Simulation summary

crystal	symmetry	case	method	remark	result
intermetallic Pt2ZnIn2	#164	at 8 GPa	r2SCAN+SOC	-	density of states within about 0.2 eV of the Fermi level 0.271 states/eV per atom
intermetallic LaPt4In	#65	-	DFT-PBEsol	-	density of states within about 0.2 eV of the Fermi level 0.392 states/eV per atom
LaFe2Ga	P63/mmc	on the lattice of LaFe2Si	DFT-HSE06	-	density of states within about 0.2 eV of the Fermi level 0.398 states/eV per atom; spin polarisation near the Fermi level 33.65 %; largest spin moment on one atom 2.845 μB
intermetallic Fe2MnNi4	#44	-	HISS	-	density of states within about 0.2 eV of the Fermi level 0.352 states/eV per atom; spin polarisation near the Fermi level -45.26 %; largest spin moment on one atom 3.837 μB
CsCl-type ScAs	#221	-	WC	-	density of states within about 0.2 eV of the Fermi level 0.872 states/eV per atom
molybdenum chloride MoCl3	#221	-	AM05	-	density of states within about 0.2 eV of the Fermi level 1.062 states/eV per atom; mean Fermi velocity 4.337 10⁵ m/s
lanthanum nickel oxide LaNiO3	#74	-1.5% biaxial strain in the (001) plane	DFT-r2SCAN	-	density of states within about 0.2 eV of the Fermi level 0.278 states/eV per atom; energy relative to the unstrained cell 5.222 meV/atom; mean in-plane stress, positive in tension -4.907 GPa
intermetallic Fe7Mn3	#156	-	DFT-PBEsol	-	density of states within about 0.2 eV of the Fermi level 1.201 states/eV per atom
Na2CoS2	Ibam	-	rMS-RPBEl	-	density of states within about 0.2 eV of the Fermi level 0.502 states/eV per atom; spin polarisation near the Fermi level -99.29 %; largest spin moment on one atom 2.259 μB
intermetallic Nb3Cr	#123	-	AM05	-	density of states within about 0.2 eV of the Fermi level 1.197 states/eV per atom; mean Fermi velocity 4.489 10⁵ m/s
nickel germanide NiGe2	#12	-	SG4	-	density of states within about 0.2 eV of the Fermi level 0.335 states/eV per atom
InGaAsSb	P4/mmm	-	optB88-vdW	-	density of states within about 0.2 eV of the Fermi level 0.626 states/eV per atom; mean Fermi velocity 7.615 10⁵ m/s
Sc5Bi4S	I4/mmm	-	HLE17	-	density of states within about 0.2 eV of the Fermi level 0.353 states/eV per atom
intermetallic CrRh	#51	-	OFR2	-	density of states within about 0.2 eV of the Fermi level 1.022 states/eV per atom; mean Fermi velocity 3.485 10⁵ m/s
Hf2Zr2CN3	#156	at 4.5 GPa	AM05	-	density of states within about 0.2 eV of the Fermi level 0.258 states/eV per atom
yttrium iron germanide YFeGe	#129	-	DFT-r2SCAN	doubtful: the cells may be in different spin or electronic states, so their differences needn't come from the stated change	density of states within about 0.2 eV of the Fermi level 0.816 states/eV per atom
vanadium titanium arsenide VTiAs2	#26	on the lattice of VCrAs2	DFT-PBEsol	-	density of states within about 0.2 eV of the Fermi level 0.673 states/eV per atom; shear modulus (Hill average) 110.6 GPa; Young's modulus (Hill average) 282.3 GPa; Poisson's ratio (Hill average) 0.276; longitudinal speed of sound in a polycrystal 6.998 km/s; transverse speed of sound in a polycrystal 3.893 km/s
intermetallic TiMnPtTl	#216	-	TASK	doubtful	density of states within about 0.2 eV of the Fermi level 0.990 states/eV per atom; mean Fermi velocity 3.204 10⁵ m/s; spin polarisation near the Fermi level -64.84 %; largest spin moment on one atom 4.016 μB
intermetallic Ti2WAl2	#12	at 10 GPa	DFT-HSE06	-	density of states within about 0.2 eV of the Fermi level 0.456 states/eV per atom
alpha-Ti	#194	-0.5% biaxial strain in the (11-20) plane	DFT-PBEsol	-	density of states within about 0.2 eV of the Fermi level 1.133 states/eV per atom; mean Fermi velocity 2.546 10⁵ m/s; energy relative to the unstrained cell 0.694 meV/atom; mean in-plane stress, positive in tension -0.926 GPa
intermetallic Sc3TaSn2	#164	-	DFT-PBEsol	-	density of states within about 0.2 eV of the Fermi level 0.961 states/eV per atom; shear modulus (Hill average) 42.46 GPa; Young's modulus (Hill average) 111.2 GPa; elastic constant C11 163.5 GPa; elastic constant C12 85.08 GPa; elastic constant C13 57.85 GPa
intermetallic Sr2InBi5	#139	-	vdW-DF2	-	density of states within about 0.2 eV of the Fermi level 0.641 states/eV per atom
YTi2S4I	#123	-2% biaxial strain in the (001) plane	DFT-PBEsol	-	density of states within about 0.2 eV of the Fermi level 0.507 states/eV per atom; energy relative to the unstrained cell 15.34 meV/atom; mean in-plane stress, positive in tension -4.987 GPa
intermetallic RuNiCu	#44	at 10 GPa	DFT (LDA)	-	density of states within about 0.2 eV of the Fermi level 1.357 states/eV per atom; mean Fermi velocity 2.218 10⁵ m/s
HgMnSeTe	#156	on the lattice of HgZnSeTe	DFT-PBEsol	-	density of states within about 0.2 eV of the Fermi level 0.279 states/eV per atom; spin polarisation near the Fermi level -64.81 %; largest spin moment on one atom 4.296 μB
iron aluminum oxide Fe6Al2O	#225	-	DFT-PBEsol	-	density of states within about 0.2 eV of the Fermi level 1.204 states/eV per atom; spin polarisation near the Fermi level -32.11 %; largest spin moment on one atom 1.333 μB
niobium chromium carbide Nb3CrC3	#160	-	DFT-r2SCAN	-	density of states within about 0.2 eV of the Fermi level 0.273 states/eV per atom
PbCd4S3Se2	#107	-	DFT-r2SCAN	-	density of states within about 0.2 eV of the Fermi level 0.067 states/eV per atom
ThSi2-type YSi2	-	-	DFT (LDA)	-	density of states within about 0.2 eV of the Fermi level 0.396 states/eV per atom
hexagonal Ni3In	-	+4.5% biaxial strain in the (0001) plane	DFT (LDA)	-	density of states within about 0.2 eV of the Fermi level 1.122 states/eV per atom; spin polarisation near the Fermi level -22.97 %; largest spin moment on one atom 0.113 μB
Hf4AlC2Se	#187	-	DFT-r2SCAN	-	density of states within about 0.2 eV of the Fermi level 0.178 states/eV per atom
Co2Al3	I4/mmm	-	DFT (LDA)	-	density of states within about 0.2 eV of the Fermi level 0.642 states/eV per atom; spin polarisation near the Fermi level -12.77 %; largest spin moment on one atom 0.279 μB